Task: estimate the DFT-HSE06 result for SbRuF6 in No. 148 (remark: doubtful: it relaxed to a cell whose proportions differ from the given one's by over 8%).
Answer: volume 16.7 Å³ per atom

Q: What does PET-OMAD-S (machine-learned potential) give for Cu2Al3 in No. 164?
A: The shear modulus (Hill average) is 44.84 GPa, the Young's modulus (Hill average) is 117.9 GPa, the elastic constant C11 is 175.8 GPa, the elastic constant C12 is 83.98 GPa, the elastic constant C13 is 56.52 GPa and the elastic constant C33 is 207.2 GPa.

Q: What does HSE12s give for NaGaSe2O8 in No. 12?
A: The elastic Debye temperature is 373.2 K.

Task: estimate the DFT-r2SCAN result for Sc2SnP in No. 63 (remark: without LO-TO splitting).
Answer: top optical phonon 368 cm⁻¹